We ran DFT (LDA) on TiCoCuIr [F-43m] and found that its density of states N(E) averaged over approximately E<sub>F</sub> ± 0.2 eV is 1.365 states/eV per atom, its Fermi velocity averaged over the Fermi surface is 1.628 10⁵ m/s, its spin polarisation of the electronic states near the Fermi level is -37.66 % and its maximum local spin moment is 1.057 Bohr magnetons.

We ran N12 on TiSnTaS<sub>6</sub> [No. 156] (uniaxially strained by -0.5% along [11-20]) and found that its density of states N(E) averaged over approximately E<sub>F</sub> ± 0.2 eV is 0.315 states/eV per atom.

We ran DFT (PBEsol) on TaW4Cr4 [I4/mmm] (at 9 GPa) and found that its density of states N(E) averaged over approximately E<sub>F</sub> ± 0.2 eV is 0.550 states/eV per atom.

We ran hybrid DFT (HSE06) on Ti2Co4Al3 [P-3m1] and found that its density of states N(E) averaged over approximately E<sub>F</sub> ± 0.2 eV is 0.207 states/eV per atom, its spin polarisation of the electronic states near the Fermi level is 98.20 % and its maximum local spin moment is 1.693 Bohr magnetons.

When CuNbS<sub>3</sub> [No. 11] is calculated with DFT (LDA), the density of states N(E) averaged over approximately E<sub>F</sub> ± 0.2 eV is 0.190 states/eV per atom.

When SnSbSe<sub>2</sub> [No. 11] (under biaxial strain of -1.5% in the (001) plane) is calculated with MVS, the density of states N(E) averaged over approximately E<sub>F</sub> ± 0.2 eV is 0.182 states/eV per atom.

We ran DFT (r2SCAN) on Co<sub>2</sub>PtPd [No. 123] (uniaxially strained by +0.5% along [001]) and found that its density of states N(E) averaged over approximately E<sub>F</sub> ± 0.2 eV is 0.778 states/eV per atom, its spin polarisation of the electronic states near the Fermi level is -62.95 %, its maximum local spin moment is 2.164 Bohr magnetons, its orbital contribution to the magnetic moment of the most magnetic element is 0.103 Bohr magnetons and its uniaxial stress (+ tensile, − compressive) is 1.030 GPa.

We ran DFT (PBEsol) on Y2V2CSi2 [C2/m] and found that its density of states N(E) averaged over approximately E<sub>F</sub> ± 0.2 eV is 0.792 states/eV per atom.

When SrPd<sub>2</sub>CdAl [No. 119] (constrained to the SrPd<sub>2</sub>GaAl lattice) is calculated with TM, the density of states N(E) averaged over approximately E<sub>F</sub> ± 0.2 eV is 0.439 states/eV per atom.

When Hf2In2C [R-3m] (+1.5% biaxial strain in the (0001) plane) is calculated with hybrid DFT (HSE06), the density of states N(E) averaged over approximately E<sub>F</sub> ± 0.2 eV is 0.284 states/eV per atom, the elastic strain energy is 6.957 meV atom⁻¹ and the average in-plane stress (tensile positive) is 3.720 GPa.

We ran DFT (r2SCAN) on Sc<sub>2</sub>Au<sub>2</sub>Zn<sub>3</sub> [No. 12] and found that its density of states N(E) averaged over approximately E<sub>F</sub> ± 0.2 eV is 0.492 states/eV per atom.

When ZrOTe [No. 186] is calculated with HSE06+D3(BJ), the density of states N(E) averaged over approximately E<sub>F</sub> ± 0.2 eV is 0.105 states/eV per atom.

When Ta<sub>5</sub>Mn<sub>4</sub>Ni [No. 123] is calculated with BLYP, the density of states N(E) averaged over approximately E<sub>F</sub> ± 0.2 eV is 0.618 states/eV per atom.

We ran vdW-DF2 on V2AlC MAX phase [P63/mmc] (-2.4% biaxial strain in the (11-20) plane, other dimensions held) and found that its density of states N(E) averaged over approximately E<sub>F</sub> ± 0.2 eV is 0.585 states/eV per atom, its elastic strain energy is 18.50 meV atom⁻¹ and its average in-plane stress (tensile positive) is -10.30 GPa.

We ran WC on ZrGe (zirconium monogermanide) [No. 62] (under biaxial strain of -2.25% in the (001) plane) and found that its density of states N(E) averaged over approximately E<sub>F</sub> ± 0.2 eV is 0.230 states/eV per atom.

When Sr2FeZnO6 [Fm-3m] (at 3 GPa) is calculated with DFT (LDA), the density of states N(E) averaged over approximately E<sub>F</sub> ± 0.2 eV is 0.479 states/eV per atom, the spin polarisation of the electronic states near the Fermi level is -69.54 % and the maximum local spin moment is 2.145 Bohr magnetons.

We ran WC on Ti<sub>2</sub>Au<sub>4</sub>Cd<sub>3</sub> [No. 164] and found that its density of states N(E) averaged over approximately E<sub>F</sub> ± 0.2 eV is 0.664 states/eV per atom.

When ZrNbGa [No. 139] is calculated with DFT (r2SCAN), the density of states N(E) averaged over approximately E<sub>F</sub> ± 0.2 eV is 0.802 states/eV per atom.

When LaYMn<sub>2</sub>Al<sub>6</sub> [No. 225] is calculated with DFT (r2SCAN), the density of states N(E) averaged over approximately E<sub>F</sub> ± 0.2 eV is 0.319 states/eV per atom, the Hill shear modulus is 54.73 GPa, the aggregate Young's modulus Y (VRH) is 137.3 GPa, the elastic tensor component C<sub>11</sub> is 250.7 GPa, the elastic tensor component C<sub>12</sub> is 14.39 GPa and the elastic tensor component C<sub>44</sub> is 30.79 GPa.

We ran DFT (PBEsol) on Rh<sub>2</sub>Ni [No. 12] (constrained to the Co<sub>2</sub>Ni lattice) and found that its density of states N(E) averaged over approximately E<sub>F</sub> ± 0.2 eV is 1.475 states/eV per atom, its spin polarisation of the electronic states near the Fermi level is -1.84 % and its maximum local spin moment is 0.096 Bohr magnetons.

We ran DFT (r2SCAN) on Ru<sub>2</sub>O<sub>3</sub> (diruthenium trioxide) [No. 12] and found that its density of states N(E) averaged over approximately E<sub>F</sub> ± 0.2 eV is 0.407 states/eV per atom.

We ran r2SCAN+rVV10 on Si<sub>2</sub>C<sub>3</sub> [No. 44] and found that its density of states N(E) averaged over approximately E<sub>F</sub> ± 0.2 eV is 0.126 states/eV per atom.

We ran revTPSS on Mo<sub>2</sub>PtS<sub>6</sub> [No. 164] and found that its density of states N(E) averaged over approximately E<sub>F</sub> ± 0.2 eV is 0.268 states/eV per atom.

We ran DFT (r2SCAN) on Nb3VCrN5 [R3m] and found that its density of states N(E) averaged over approximately E<sub>F</sub> ± 0.2 eV is 0.432 states/eV per atom, its spin polarisation of the electronic states near the Fermi level is 22.26 % and its maximum local spin moment is 2.499 Bohr magnetons.